Computed values

Calculations on Au<sub>2</sub>La<sub>3</sub>N (C2/c) with DFT-r2SCAN yield a CIE L* of 67, a CIE 1976 a* coordinate of 5, a CIELAB b* of 8 and a C* of 9.
With DFT-r2SCAN, we obtain for Ga<sub>5</sub>CuLa<sub>6</sub> (Cmmm) a CIE L* of 82, a CIE 1976 a* coordinate of -3, a CIELAB b* of 1 and a C* of 4.
With r2SCAN+rVV10, we obtain for SiSe (C2) a CIE L* of 55, a CIE 1976 a* coordinate of 0.00, a CIELAB b* of -1 and a C* of 1.
Calculations on AuPd<sub>6</sub>Ba<sub>2</sub>Si (C2/m) with DFT-r2SCAN yield a CIE L* of 77, a CIE 1976 a* coordinate of 1, a CIELAB b* of 0.00 and a C* of 1.
With DFT-r2SCAN, we obtain for Ba2Zn2GeSi (P-6m2) a CIE L* of 67, a CIE 1976 a* coordinate of 5, a CIELAB b* of 3 and a C* of 6.
Calculations on GaIrTi<sub>2</sub> (F-43m) with DFT-r2SCAN yield a CIE L* of 79, a CIE 1976 a* coordinate of 1, a CIELAB b* of 1 and a C* of 1.
With DFT-r2SCAN, we obtain for InPd<sub>12</sub>Sb<sub>3</sub> (P4/mmm) a CIE L* of 85, a CIE 1976 a* coordinate of -1, a CIELAB b* of 2 and a C* of 2.
With DFT-r2SCAN, we obtain for Sc2RhB6 (Pbam) a CIE L* of 73, a CIE 1976 a* coordinate of 1, a CIELAB b* of 0.00 and a C* of 1.